Simulation summary

r²SCAN run on Ta₂WVS₈ in P3m1, no. 156, point defect Sb_S (site 6 of 8), substituted fraction x = 1/24 finished: density of electronic states g(E) within roughly 0.4 eV on either side of the Fermi level = 0.429 states/eV per atom, spin polarization P close to the Fermi level = -18.15 %, net magnetic moment of the simulation cell (spin only) = 7.14 μ_B, highest spin magnetic moment among all atomic sites = 1.021 μ_B
DFT-LDA run on W3Mo in C2/m finished: density of electronic states g(E) within roughly 0.4 eV on either side of the Fermi level = 0.536 states/eV per atom
GGA-PBEsol run on Ti₅In₂N₃ in R3̄m, no. 166, point defect Pb_In, substituted fraction x = 1/8 finished: density of electronic states g(E) within roughly 0.4 eV on either side of the Fermi level = 0.533 states/eV per atom
r2SCAN+SOC run on BaCuAs in P6₃/mmc, no. 194 finished: density of electronic states g(E) within roughly 0.4 eV on either side of the Fermi level = 0.121 states/eV per atom
GGA-PBEsol run on Co₃Ni₄Cu in P4mm, no. 99, point defect Rh_Co (next to 8 Co and 4 Cu), dopant: Rh, 8.33% finished: density of electronic states g(E) within roughly 0.4 eV on either side of the Fermi level = 1.213 states/eV per atom, spin polarization P close to the Fermi level = -58.68 %, net magnetic moment of the simulation cell (spin only) = 28.32 μ_B, highest spin magnetic moment among all atomic sites = 1.737 μ_B
GGA-PBEsol run on SrCaBi6 in P4/mmm, Ge substituting for Bi (next to 8 Bi and 4 Sr), 1 in 24 (remark: doubtful) finished: density of electronic states g(E) within roughly 0.4 eV on either side of the Fermi level = 0.504 states/eV per atom
TM run on RuRhNi2Al4 in P4/mmm, Ag substituting for Ru, 1 in 4 finished: density of electronic states g(E) within roughly 0.4 eV on either side of the Fermi level = 0.454 states/eV per atom
DFT-LDA run on Ir₂Al₃ in P3̄m1, no. 164 finished: density of electronic states g(E) within roughly 0.4 eV on either side of the Fermi level = 0.491 states/eV per atom
r2SCAN+SOC run on CaRu₂Zn₂B in P4/mmm, no. 123, neutral point defect V_B, 24-atom simulation cell finished: density of electronic states g(E) within roughly 0.4 eV on either side of the Fermi level = 0.780 states/eV per atom
vdW-DF3-opt1 run on Y₄CoCu₃ in Pmm2, no. 25 finished: density of electronic states g(E) within roughly 0.4 eV on either side of the Fermi level = 0.847 states/eV per atom
HSE run on LaRhP in I41md, Sb substituting for P, 1 in 10 finished: density of electronic states g(E) within roughly 0.4 eV on either side of the Fermi level = 0.426 states/eV per atom
rMS-RPBEl run on Sr₄SbP₂ in I4̄2d, no. 122 finished: density of electronic states g(E) within roughly 0.4 eV on either side of the Fermi level = 0.770 states/eV per atom